Simulation summary

We ran HSE on Al1 Ca1 Co1 Si2 (I4̄m2, No. 119) (remark: without LO-TO splitting) and found that its highest phonon wavenumber at q = 0 (without LO–TO splitting) is 445 1/cm.

When In1 N4 Sc2 Y1 (R3̄m, No. 166) is calculated with PET-OMAD-S (machine-learned potential) (remark: without LO-TO splitting), the highest phonon wavenumber at q = 0 (without LO–TO splitting) is 627 1/cm.

When Ba2 O5 Y2 (C2/m, No. 12) (uniaxial strain ε = -1.5% along [100]) is calculated with r²SCAN (remark: without LO-TO splitting), the highest phonon wavenumber at q = 0 (without LO–TO splitting) is 516 1/cm.

When Mg1 Se6 Zn5 (P3m1, No. 156) is calculated with PET-OMAD-S (machine-learned potential) (remark: without LO-TO splitting), the highest phonon wavenumber at q = 0 (without LO–TO splitting) is 324 1/cm.

We ran PET-OMat-S (machine-learned potential) on Cu1 In4 Ir1 Sr2 (Amm2, No. 38) (remark: without LO-TO splitting) and found that its highest phonon wavenumber at q = 0 (without LO–TO splitting) is 144 1/cm.

When Ag2 Ge1 S2 Te1 (Cmc2₁, No. 36) (strained +4.5% in shear between [010] and [001]) is calculated with PET-MAD-S 1.6 (machine-learned potential) (remark: without LO-TO splitting), the highest phonon wavenumber at q = 0 (without LO–TO splitting) is 377 1/cm.

We ran rVV10 on Hf1 S4 Zr1 (P2/m, No. 10) (remark: without LO-TO splitting) and found that its highest phonon wavenumber at q = 0 (without LO–TO splitting) is 325 1/cm.

When Al2 Ba3 Mo1 O9 (P3̄m1, No. 164) (at 6 gigapascals) is calculated with r²SCAN (remark: without LO-TO splitting), the highest phonon wavenumber at q = 0 (without LO–TO splitting) is 774 1/cm.